DFT results

optB88-vdW on rev-vdW-DF2 geometries run on bare Cu2O(111), ordered monolayer of the carboxylic acid C11H5F17O2 (R-COOH → RCOO* + H*, R = 1H,1H,2H,2H-perfluorodecyl, H* on a surface anion), 3.23 molecules per nm², 1 per cell (remark: this kind of calculation missed its lab check; such changes were mostly too negative; a non-stoichiometric surface may be more stable; includes a rearrangement of the surface) finished: work function change upon coating (vacuum level shift, no band bending) = 0.54 eV
rev-vdW-DF2 run on bare Mo(110), ordered monolayer of the thiol C2H6S (R-SH → RS* + ½ H2, R = ethyl), 4.09 molecules per nm², 2 per cell (remark: this kind of calculation missed its lab check; such changes were mostly too negative) finished: WF shift vs. uncoated substrate = -1.89 eV
optB88-vdW on rev-vdW-DF2 geometries run on (-111) face of bare monoclinic HfO2, ordered monolayer of the sulfonic acid C10H5F17O3S (R-SO3H → RSO3* + H*, R = 1H,1H,2H,2H-perfluorodecyl, H* on a surface anion), surface density 3.44 molecules per nm², 3 in each cell (remark: this kind of calculation missed its lab check; such changes were mostly too negative) finished: work function change upon coating (vacuum level shift, no band bending) = 0.44 eV
optB88-vdW on rev-vdW-DF2 geometries run on bare Cu(111), ordered monolayer of the thiol C6H5F9S (R-SH → RS* + ½ H2, R = 1H,1H,2H,2H-perfluorohexyl), 2.6 molecules per nm², 1 per cell (remark: this kind of calculation missed its lab check; without the metal adatoms that real thiolates bind; such changes were mostly too negative; noisy by about 0.05 eV) finished: WF shift vs. uncoated substrate = 0.24 eV
BEEF-vdW on rev-vdW-DF2 geometries run on clean ruthenium (0001) surface, ordered monolayer of the carboxylic acid C12H24O2 (R-COOH → RCOO* + ½ H2, R = undecyl), surface density 5.29 molecules per nm², 1 in each cell (remark: this kind of calculation missed its lab check; such changes were mostly too negative) finished: WF shift vs. uncoated substrate = -1.60 eV
r2SCAN+rVV10 on rev-vdW-DF2 geometries run on bare anatase TiO2(101), ordered monolayer of the phosphonic acid C11H25O3P (R-PO(OH)2 → RPO3H* + H*, R = undecyl, H* on a surface anion), 5.17 molecules per nm², 2 per cell (remark: this kind of calculation missed its lab check; such changes were mostly too negative; protons moved, so the layer isn't quite the equation's product) finished: work function change upon coating (vacuum level shift, no band bending) = -1.43 eV